First-principles data

the intermediate in the aqueous cleavage of the Si-Cl bond of SiCl2(OH)-Cl by HF2⁻, 3 further explicit waters, etchant at 1 mol/L, associative path; at this point: adduct | B3LYP-D4/C-PCM | Si(central)–Cl(leaving) bond length 2.338 Å | Si–F bond distance (new bond) 1.622 Å | entering group–reaction centre–leaving group bond angle 86 °
reaction Al(C2H5)2(acac)* → Al(C2H5)(acac)* + C2H5* on Al-terminated RuAl(100), acac: acetylacetonate | r2SCAN+rVV10//rev-vdW-DF2 (remark: the same calculation in rev-vdW-DF2 missed its lab check) | activation barrier relative to the adsorbed reactant 0.50 eV | transition-state energy referenced to the vapour-phase reactant -2.22 eV
gaseous HfCl3(O2CH), name: trichloro(formato)hafnium | ωB97X-D3(BJ) | ZPE correction 0.751 eV | ω_min (harmonic) 38 cm-1 | highest normal-mode frequency (harmonic) 3129 cm-1
4H-SiC (P63mc), Sc on Si's site next to interstitial C, 4H polytype, charge -2, Cs symmetry | r2SCAN | bond length r(C–C) in the defect center 1.384 Å | net spin magnetic moment 1 Bohr magnetons
gaseous AlH(OiPr), name: hydrido(isopropoxo)aluminium | PBE0-D3(BJ)//ωB97X-D3(BJ) (remark: not checked against measurements) | ionization energy without geometry relaxation 7.69 eV | adiabatic ionization energy (AIE) 6.79 eV | VEA 0.72 eV | adiabatic electron affinity 1.10 eV | vertical detachment energy of the anion 1.42 eV
isolated neutral Y–Sn diatomic system, lowest-energy spin-unrestricted solution found | scalar-relativistic r2SCAN | net number of unpaired spins at a separation of 2.2 Å 1
the reaction MoO(OH)* → MoO* + OH* on Si-terminated Mo3Si(110) | harmonic transition-state theory on RPBE//rev-vdW-DF2 | log10(k_1/s⁻¹), forward step, T = 200 °C 5.3 | log10(k_1/s⁻¹), forward step, T = 300 °C 6.7 | log10(k_1/s⁻¹), forward step, T = 400 °C 7.7 | lg(k_rev/s⁻¹) at 300 °C, site-normalised, unit coverages 8.7
oxygen vacancy in amorphous indium–gallium–zinc oxide (In:Ga:Zn atomic ratio 2:1:3), model 1 (162 atoms/cell) | HSE06 (relaxed in HSE06) (remark: a learned potential made the glass; not checked against measurements; the RPA puts such levels lower in energy) | +2/0 transition level depth below the conduction band edge, from the global-minimum site of each charge state -0.63 eV
an N vacancy near the interface of SiO2 on GaN(1-100), 0.6 Å into the GaN from interface 2, at a site bonded to 3 Ga + 1 Si | HSE06 (remark: one site in one model; the defect moves or rebonds away from this site; this method missed its lab check) | 29Si isotropic hyperfine interaction at the main spin-bearing atom, charge state 0 -710.0 MHz
bare Ru(0001), full inhibitor layer of 2,2,6,6-tetramethyl-3,5-heptanedione (enol) (bound by Hthd → C11H19O2* + ½ H2), 1.57 nm² cell, 1.9 molecules per nm² | optB88-vdW//r2SCAN+rVV10 (remark: r2SCAN+rVV10 missed its lab check on layers' densities and losses) | mean ΔE_rxn per molecule -1.35 eV | re-adsorption reaction energy of the least strongly bound molecule -0.82 eV
amorphous Al2O3 with 7.2 OH per nm², reaction [C6H6N]* + Mo(MeCp)(CO)2(NO) → [C6H6N]Mo(MeCp)(CO)(NO)* + CO (Mo(MeCp)(CO)2(NO) = dicarbonyl(methylcyclopentadienyl)(nitrosyl)molybdenum) at a full inhibitor layer of aniline (bound by aniline + OH* → C6H6N* + H2O; 4.5 per nm²), less one molecule per cell,, 1.11 nm² cell, gas at 10 Pa | transition-state theory on HSE06-D3(BJ)//r2SCAN+rVV10 (remark: not checked against measurements; an unconfirmed saddle; one patch of a glass that a learned potential made; the slab has a lower form; with estimated vibrations) | Arrhenius E_a of the reaction from the adsorbed state at 250 °C 2.22 eV | log10 of the rate constant from the adsorbed state in s⁻¹ at 250 °C -10.0 | lg(k_rev/s⁻¹), T = 250 °C 1.1 | decadic logarithm of the reaction probability per incident molecule at 250 °C -22.5
otherwise H-covered Si(001)-2×1, reaction SbH3(g) → SbH2* + H* (dissociative adsorption) at the two atoms of one dimer (bare Si and bare Si), 2.36 nm² cell | transition-state theory on HSE06-D3(BJ)//r2SCAN+rVV10 with a ωB97M-V cluster correction (remark: r2SCAN+rVV10 missed its lab check on barriers) | log10(k/s⁻¹) from the adsorbed state at 800 °C 10.3 | log10(k/s⁻¹) from the adsorbed state at 1000 °C 10.7
substitutional C on the S site in freestanding 1T-ZrS2 monolayer | r2SCAN+rVV10 (remark: the same atoms are lower as another defect; a lower bound, as the guest's own compounds aren't counted; not checked against measurements) | neutral formation energy, Zr-rich, with C from graphite 2.56 eV | neutral formation energy, S-rich, with C from graphite 5.15 eV
gas-phase dissociation W(NtBu)2(NMe2)2 → W(NtBu)2(NMe2) + NMe2 | r2SCAN-D4//ωB97X-D3(BJ) (remark: not checked against measurements) | 0 K bond dissociation energy 3.52 eV
reaction Ni(dmap)2(g) + 2 SiH4(g) → NiSi2(s) + CH3N(CH3)CH2C(CH3)O(g) + CH3NCH2(g) + 3/2 C2H2(g) + 11/2 H2(g) + H2O(g), dmap: 1-dimethylamino-2-propoxide | ωB97M-V with measured sublimation enthalpies and rev-vdW-DF2's formation energy of the solid (remark: this method missed its lab check) | ΔH(298 K) of reaction 3.30 eV
amorphous 2:1:1 indium-gallium-zinc oxide, O atom (bonded to 1 In and 3 Zn; to 1 In and 4 Zn without the defect; 3.08 Å from the defect) at an O vacancy holding one H (charge -1; as H on metal; the missing O was bonded to 2 In and 1 Ga; nearest metals In at 1.9 Å, Ga at 2.1 Å, In at 2.3 Å, Zn at 2.7 Å and Zn at 3.2 Å) | r2SCAN (remark: such values missed their lab check; a learned potential made the glass; it may ionize in a larger cell; metals trap two of the electrons, and in HSE06 such forms are almost never as stable as charge +1) | ¹⁷O quadrupolar coupling constant C_Q 1.72 MHz | asymmetry parameter of the nuclear quadrupole interaction 0.38
interstitial In in Si-rich a-SiN:H (13 at.% H), E_F = E_g/2 above the VBM | PBEsol on r2SCAN geometries (remark: not checked against measurements; the glass is a bond-switching model) | most stable charge state 1 e
N on O's site in amorphous In-Ga oxide (In:Ga = 1:1), at an O site originally bonded to Ga at 1.98 Å, Ga at 2.04 Å, In at 2.16 Å, In at 2.54 Å | r2SCAN (remark: a learned potential made the glass; not checked against measurements, and a related check on crystals missed; the RPA puts such levels lower in energy; one site in one model) | transition level (+1/-1) below E_c 0.63 eV
vacuum-separated Hf0.5Zr0.5O2 (111) slab containing 2 cation layers and constructed from the monoclinic structure (space group P21/c), Hf and Zr on alternating planes, each surface covered with 4 H2O per 49 Å² cell | r2SCAN on r2SCAN+rVV10 geometries (remark: the same calculation in r2SCAN+rVV10 missed its lab check) | specific surface energy (mean of both faces, relative to the crystal and free H2O at 0 K) -0.20 J/m² | adsorption energy per H2O relative to the bare film (negative if favorable) -1.205 eV
a-InZnO (In:Zn = 1:5), Zn atom (bonded to 4 O at 1.96 to 2.12 Å), non-defective cell, melt-quench realization 1 | HSE06 on r2SCAN geometries (remark: such values missed their lab check; a learned potential made the glass) | C_Q(⁶⁷Zn) -16.2 MHz
GeSi3 (P-4m2), interstitial Mn, an ordered alloy | HSE06 (remark: a lower state may be missing; less sure for a partly filled d or f shell; this method missed its lab check) | double donor level (+2/+1) above E_v 0.37 eV | double donor level (+2/+1) below E_c 0.55 eV
the reaction SiH3N(C(CH3)(NCH(CH3)2))(CH(CH3)2)* → SiH2N(C(CH3)(NCH(CH3)2))(CH(CH3)2)* + H* on Co/Si-terminated CoSi(100) | harmonic transition-state theory on RPBE//rev-vdW-DF2 (remark: it probably has a faster way to split) | log10(k_1/s⁻¹), forward step, T = 200 °C 11.0 | log10(k_1/s⁻¹), forward step, T = 300 °C 11.5 | log10(k_1/s⁻¹), forward step, T = 400 °C 11.8 | lg(k_rev/s⁻¹) at 300 °C, site-normalised, unit coverages 9.4 | log10 of the reactive uptake coefficient per gas-surface collision at T = 300 °C -7.0
the gas-phase ligand exchange ZrCl4 + SiH2Cl2 → ZrHCl3 + SiHCl3 | PW6B95-D3(BJ)//ωB97X-D3(BJ) (remark: not checked against measurements) | heat of reaction ΔH at 298 K 107.5 kJ mol⁻¹
wurtzite gallium mononitride, Si_N defect, in the q = -1 charge state | PBEsol | Si–Ga distance to the 3 nearest Ga neighbors 2.17 Å | stretching force constant between silicon and each of its 3 nearest gallium atoms 15.1 eV/Å² | Si–Ga distance (4th nearest Ga atom) 2.19 Å | k_stretch(Si–Ga) for the 4th nearest Ga 13.7 eV/Å²